Simulation summary

DFT (PBE) run on Al4PAs3 (Pmm2), Te substituting for As (site 2 of 2), 1 in 12 (remark: doubtful: it includes the strain energy of another functional's geometry) finished: substitutional energy = 1.3 eV
SevenNet-l3i5 (machine-learned potential) run on AsSbSe3 (Pnma), Sn substituting for Sb, 1 in 8 (remark: doubtful: it includes the strain energy of another functional's geometry) finished: substitutional energy = -0.1 eV